Simulation summary

[HSE06@PBE] ordered W0.5Mo0.5Se2, freestanding sheet, both in-plane lattice constants changed by +0.8%: IP = 5.39 eV
[DFT (PBE)] InGaSe2, sheet (remark: doubtful): IP = 5.85 eV